Simulation summary

HfSnGe2O8 (Cm) by SevenNet-0+D3(BJ) (machine-learned potential) → bulk elastic modulus 165 GPa